1. O6TiV3 (space group R3): OFR2 (remark: doubtful: it includes the strain energy of another functional's geometry) mixing energy relative to V2O3 and Ti2O3 in the R-3c structure -16.64 meV/atom